With the study of a defect (r²SCAN, against HSE06's band edges), we obtain for silver in an interstitial position in LaNb7O12 (P21/c) a defect's formation energy in mid-gap, under the growth that favours it of 4.08 eV and an interstitial's formation energy in mid-gap, from its element of 4.08 eV.
Calculations on lithium in an interstitial position in La3InO6 (Cmc21) with the study of a defect (r²SCAN, against HSE06's band edges, with one trapped carrier's self-interaction removed) yield a defect's formation energy in mid-gap, under the growth that favours it of 0.00 eV and an interstitial's formation energy in mid-gap, from its element of -1.42 eV.
With the study of a defect (r²SCAN+rVV10, against HSE06's band edges, with one trapped carrier's self-interaction removed), we obtain for sodium in an interstitial position in AgMg2GaTe4 (I-42m) a defect's formation energy in mid-gap, under the growth that favours it of 1.08 eV and an interstitial's formation energy in mid-gap, from its element of -0.60 eV.
Calculations on thallium on the germanium site in Be2GeSiN4 (I-4) with the study of a defect (r²SCAN, against HSE06's band edges) yield a defect's formation energy in mid-gap, under the growth that favours it of 5.09 eV.
Calculations on Si on P's site in Be2Sn2AsP3 (C2) with the study of a defect (r²SCAN, against HSE06's band edges) yield a defect's formation energy in mid-gap, under the growth that favours it of 1.78 eV.
With the study of a defect (r²SCAN, against HSE06's band edges), we obtain for sodium in an interstitial position in beta-BiTaO4 a defect's formation energy in mid-gap, under the growth that favours it of 1.36 eV and an interstitial's formation energy in mid-gap, from its element of -0.88 eV.
With the study of a defect (r²SCAN, against HSE06's band edges), we obtain for beryllium on the gallium site in Ag2Ga2SeS3 (C2) a defect's formation energy in mid-gap, under the growth that favours it of 0.41 eV and a defect's formation energy in mid-gap on its cheapest site, under the growth that favours it of 0.41 eV.
Calculations on selenium in an interstitial position in BeGeSb2 (I-42d) with the study of a defect (r²SCAN+rVV10, against HSE06's band edges) yield a defect's formation energy in mid-gap, under the growth that favours it of 3.51 eV and an interstitial's formation energy in mid-gap, from its element of 1.62 eV.
Calculations on Ga on Si's site in 4H-SiC (P63mc) with the study of a defect (r²SCAN, against HSE06's band edges, with one trapped carrier's self-interaction removed) yield a defect's formation energy in mid-gap, under the growth that favours it of 1.18 eV and a defect's formation energy in mid-gap on its cheapest site, under the growth that favours it of 1.18 eV.
With the study of a defect (r²SCAN, against HSE06's band edges), we obtain for ruthenium on the vanadium site in tetragonal LaVO4 a defect's formation energy in mid-gap, under the growth that favours it of 0.75 eV.
With the study of a defect (r²SCAN, against HSE06's band edges, with one trapped carrier's self-interaction removed), we obtain for interstitial Na in MgZrO3 (R-3) a defect's formation energy in mid-gap, under the growth that favours it of -0.04 eV and a mid-gap cost of interstitial Na from its element of -0.14 eV.
With the study of a defect (r²SCAN+rVV10, against HSE06's band edges), we obtain for silicon on the antimony site in Sb2Se2S (R-3m) a defect's formation energy in mid-gap, under the growth that favours it of 1.08 eV.
Calculations on molybdenum on the silver site in Ag3Cu3P2S8 (P1) with the study of a defect (r²SCAN, against HSE06's band edges) yield a defect's formation energy in mid-gap, under the growth that favours it of 3.90 eV.
Calculations on magnesium on the aluminum site in AlTaO4 (C2/m) with the study of a defect (r²SCAN, against HSE06's band edges, with one trapped carrier's self-interaction removed) yield a defect's formation energy in mid-gap, under the growth that favours it of 0.58 eV.
With the study of a defect (r²SCAN, against HSE06's band edges), we obtain for interstitial Cl in Mg2AsN3 (Cmc21) a defect's formation energy in mid-gap, under the growth that favours it of 6.22 eV and an interstitial's formation energy in mid-gap, from its element of 3.65 eV.
Calculations on Zr on Sr's site in Sr4Bi2O (I4mm) with the study of a defect (r²SCAN+rVV10, against HSE06's band edges) yield a defect's formation energy in mid-gap, under the growth that favours it of 0.54 eV and a defect's formation energy in mid-gap on its cheapest site, under the growth that favours it of 0.54 eV.
With the study of a defect (r²SCAN, against HSE06's band edges), we obtain for scandium on the zirconium site in Zr3N4 (Pnma) a defect's formation energy in mid-gap, under the growth that favours it of 1.20 eV.
With the study of a defect (r²SCAN, against HSE06's band edges), we obtain for magnesium in an interstitial position in monoclinic perovskite BiScO3 a defect's formation energy in mid-gap, under the growth that favours it of 2.38 eV and an interstitial's formation energy in mid-gap, from its element of -1.43 eV.
With the study of a defect (r²SCAN, against HSE06's band edges), we obtain for magnesium in an interstitial position in β-GaN a defect's formation energy in mid-gap, under the growth that favours it of 2.86 eV and an interstitial's formation energy in mid-gap, from its element of 2.19 eV.
With the study of a defect (r²SCAN, against HSE06's band edges), we obtain for copper in an interstitial position in beta-YF3 a defect's formation energy in mid-gap, under the growth that favours it of 3.28 eV and an interstitial's formation energy in mid-gap, from its element of 3.28 eV.
With the study of a defect (r²SCAN, against HSE06's band edges), we obtain for Ti on Zr's site in ZrO2 (Pca21) a defect's formation energy in mid-gap, under the growth that favours it of 0.70 eV.
Calculations on nickel in an interstitial position in Cu2MoO4 (Fddd) with the study of a defect (r²SCAN, against HSE06's band edges) yield a defect's formation energy in mid-gap, under the growth that favours it of 2.67 eV and an interstitial's formation energy in mid-gap, from its element of 1.55 eV.
With the study of a defect (r²SCAN, against HSE06's band edges), we obtain for Tc on Sc's site in ScGaO3 (P63cm) a defect's formation energy in mid-gap, under the growth that favours it of -0.35 eV.
With the study of a defect (r²SCAN, against HSE06's band edges), we obtain for hydrogen in an interstitial position in Cu2Al2Se3S (C2) a defect's formation energy in mid-gap, under the growth that favours it of 1.73 eV.